{"compound": "P4/nmm NdOCl(001) on P4/nmm BiOF(001)", "method": "r2SCAN+rVV10", "W_sep [J m-2]": 0.52, "minimum atom–atom distance between film and substrate [Å]": 2.45, "interface dipole Δ [eV]": 1.42}